Simulation summary

zinc-blende GaP in F-43m, Cl substituting for P, lowest-energy structure taken separately for each charge; DD-r2SCAN (remark: not checked against measurements); algebraically smallest eigenvalue of P_ij, the elastic dipole tensor, in the 0 charge state (positive if the crystal expands): -8.1 eV; intermediate eigenvalue of the elastic dipole tensor in charge state 0 (positive for lattice expansion): 5.5 eV; largest eigenvalue of the defect force-dipole tensor at charge 0 (positive when the defect expands the lattice): 10.9 eV
4H-SiC in P63mc, As on Si's site next to O on C's site, in its lowest form at each charge; hybrid DFT (HSE06) (remark: not checked against measurements); minimum principal component of the elastic dipole tensor, charge state +2, Fermi level at the valence band maximum (positive for expansion): -6.1 eV; median eigenvalue of P_ij for q = +2 and E_F = E_v (positive = lattice expansion): 3.3 eV; P_1 in the +2 charge state for E_F = E_v (elastic dipole principal values ordered P_1 ≥ P_2 ≥ P_3, positive for dilatation of the crystal): 17.0 eV